First-principles data

monoclinic Ba2GeSe4 (space group P21/m) (+3% biaxial strain in the (100) plane, other dimensions held) was studied in r2SCAN, where its average nearest-neighbor distance equals 2.634 Å, its shortest Ge–X distance (X in the first shell) equals 2.358 Å and its longest Ge–X distance (X = first-shell neighbor) equals 2.366 Å.